Calculated properties

## AlN, interstitial nitrogen (N_i), spin-polarized, total moment 2 μB at charge state +1 and 1 μB at charge state 0
r²SCAN results
remark: such barriers missed their lab check, and real ones can be far lower
Marcus barrier for electron capture in charge state +1: 0.84 eV
classical hole capture barrier at charge 0 from the configuration coordinate diagram: 0.07 eV
Marcus barrier for valence-band hole capture by the 0 charge state: 0.05 eV